DFT results

| crystal | case | method | remark | result |
|---|---|---|---|---|
| non-crystalline SiO2 with 4.1 surface OH per nm² | reaction O-H* + SiH2(NHtBu)2 → O-SiH2(NHtBu)* + tBuNH2 (first ligand exchange), lateral cell area of 1.45 nm² | r2SCAN+rVV10 | one patch of a glass that a learned potential made | ΔZPE‡ (transition state minus adsorbed state) 0.05 eV; ZPE correction to the transition state energy, referenced to the separated reactants 0.08 eV; ZPE shift of the initial-state adsorption energy (before reaction) 0.02 eV; ΔE_ZPE of the overall reaction, from separated reactants to separated products 0.05 eV |
| amorphous Si3N4 surface with 4.3 F/nm² and 4.3 NH/nm² | etch step (*N)2SiF2 + FNO(g) → (*N)SiF3 + *N(NO) (FNO breaking the Si-N back bond; once the site has reacted with 1 HF), fourfold-coordinated Si, initially 1.58/1.58 Å from its F neighbors and 1.72/1.74 Å from its N neighbors, 1.72 Å bond dissociates, 1.16 nm² simulation cell | r2SCAN+rVV10 | one patch of a glass that a learned potential made; one site of one small amorphous model; the surface is metastable, as it has a lower form | ΔZPE‡ (relative to the adsorbed state) 0.01 eV; zero-point energy correction to the TS energy with respect to the isolated reactants 0.03 eV; zero-point energy term in the adsorption energy of the pre-reaction complex 0.02 eV |
| Si(100)-(2×1), with one H on each dimer atom | etch step (*Si)2(*SiH)SiH + NH3(g) → (*Si)(*SiH)SiH(NH2) + *SiH (NH3 breaking the Si-Si back bond), 1.18 nm² cell | r2SCAN+rVV10 | - | zero-point energy correction to the activation barrier, relative to the adsorbed state -0.11 eV; ZPE correction to the transition-state energy (vs. separated reactants) -0.05 eV; zero-point energy change upon adsorption prior to reaction 0.06 eV; zero-point vibrational energy correction to the reaction energy, separated reactants to product -0.03 eV |
| OH/H-terminated Si0.5Ge0.5(100) (OH on Si and H on Ge in each dimer, alternating sides of the row) | etch step (*Ge)(*GeH)(*Si)Si(OH) + HF(g) + HF(g) → (*Ge)(*Si)SiF(OH) + *GeH2 + HF(g) (HF breaking the Si-Ge dimer bond, with a second HF as the proton's relay), central Si, starting bonds to O/Si/Ge/Ge = 1.66/2.36/2.40/2.46 Å, dissociation of the 2.46 Å bond, 1.22 nm² per cell | r2SCAN+rVV10 | one random arrangement of the alloy | ΔZPE‡ (relative to the adsorbed state) -0.15 eV; zero-point energy correction to the TS energy with respect to the isolated reactants 0.02 eV; zero-point energy correction to the co-adsorption energy of the two reactant molecules 0.17 eV; ZPE contribution to the overall reaction energy (reactants and products both separated) 0.03 eV |
| otherwise H-passivated Ge(110) surface | reaction BH3(g) → BH2* + H* (dissociative adsorption) at two bonded surface atoms (bare Ge and bare Ge), lateral cell area of 1.36 nm² | r2SCAN+rVV10 | - | zero-point-energy correction to the energy barrier from the initial state of the path -0.01 eV; ZPE correction to the transition state energy, referenced to the separated reactants 0.07 eV; ZPE shift of the initial-state adsorption energy (before reaction) 0.10 eV; zero-point vibrational energy (ZPVE) correction to the reaction energy of the product relative to the separated reactants 0.06 eV |
| AlN(11-20) surface without adsorbates | reaction Mg (adatom) + Al (top layer) → Mg (top layer) + Al (adatom) (an adatom's exchange into the top layer), lateral cell area of 1.07 nm² | r2SCAN+rVV10 | - | ZPVE correction to the activation barrier -0.04 eV; change in the calculated reaction energy on including ZPE -0.01 eV |
| bare Mo(110) | reaction Co(C5H5)(CO)* → Co(C5H5)* + CO* (further dissociation; following CoCp(CO)2 → Co(C5H5)(CO)* + CO*; the grafted Co is bonded to three Mo of the surface), 1.12 nm² cell | r2SCAN+rVV10 | - | ZPVE correction to the activation barrier -0.01 eV; change in the calculated reaction energy on including ZPE -0.01 eV |